First-principles data

crystal	symmetry	system	functional	remark	equilibrium E_a for Ta-vacancy-assisted diffusion from the ground-state site, Ta-rich [eV]	Q (V_Ta mechanism, equilibrium, C-rich, from the most stable site) [eV]
TaC	Fm-3m	dissolved Cd, rich limits set by the pure elements or spontaneous vacancies, ignoring other compounds	RPBE on r2SCAN geometries	the same calculation in r2SCAN missed its lab check; this route is in doubt	7.50	7.09